| Compound | Symmetry | System | Functional | Remark | Result |
|---|---|---|---|---|---|
| SnP₂O₇ | P1̄, No. 2 | N replacing O (N_O) (site 5 of 7), substituted fraction x = 1/28 | r2SCAN meta-GGA | - | total spin moment per cell 1 μ_B; maximum spin magnetic moment on a single atom 0.522 μ_B |
| Rb₂GeS₃ | C2/m, No. 12 | Br replacing S (Br_S) (site 1 of 3), x_Br = 5.56% | DFT (PBE) | - | total spin moment per cell 1.001 μ_B; maximum spin magnetic moment on a single atom 0.226 μ_B |
| RhGe | Pnma | (001) surface, 13.0 Å film | PW91 | - | density of electronic states g(E) within roughly 0.2 eV on either side of the Fermi level 0.483 states/eV per atom |
| Zn₅HgTe₆ | Cm, No. 8 | (010) facet, 19.5-Å-thick slab | PBEsol+D3 | doubtful: it includes the strain energy of another functional's geometry | surface energy per unit area 0.50 J/m2 |